Simulation summary

Br6 Gd1 Rh1 (C2) by r2SCAN+rVV10 shifted to the HSE06 gap -> n_∞ 2.13, high-frequency dielectric constant ε_∞ 4.55, refractive index at a wavelength of 589 nm 2.25, long-wavelength birefringence 0.042, optical birefringence at 589 nm 0.055, Abbe number V_d 11